{"formula": "Co2InPdSb", "sg": "P3m1, trigonal", "xc": "DFT (PBEsol)", "lowest optical phonon at the zone centre (negative if imaginary) [cm⁻¹]": 90.61}